r²SCAN+rVV10 predicts that orthorhombic Hf$_{3}$N$_{4}$ (No. 62) has a total magnetic moment per atom of 0.0 μB per atom.

PBEsol+DMFT at 600 K with a fixed double counting, paramagnetic predicts that rhombohedral TlCrS$_{2}$ (No. 160) has a band gap of the paramagnetic state from DMFT of 0.3 eV, a maximum root-mean-square z component of the instantaneous local moment in DMFT of 3.36 μ_B and a local magnetic moment at long times in dynamical mean-field theory of 3.14 μ_B.

r2SCAN meta-GGA predicts that hexagonal Mn$_{2}$RhC (No. 194) has a bulk modulus B$_{0}$ of 196 GPa.

diffusion Monte Carlo on cohesion (with LDA's fixed nodes) gives scheelite-type CaMoO$_{4}$ a DMC cohesive energy of 5.76 eV per atom.